crystal, space group, theory, CIELAB lightness L*, colour parameter a*, "CIELAB b* (+ yellow, − blue)", chroma in the CIE L*a*b* colour space
Ge₄Nb₃Ti₃, #38, r2SCAN meta-GGA, 76, 1, 2, 2